DFT results

Li6Cu4P5 in I-4, wavelength: 633, thickness: 10
functional: DFT-PBEsol
a* (CIE 1976 L*a*b*): 10
CIELAB yellow-blue coordinate b*: 77
C*: 78
total solar absorptance of a smooth, flat surface: 34 %
visible light transmission (VLT) at 10 nm film thickness: 84 %
spectral width of the hyperbolic region: 0.00 eV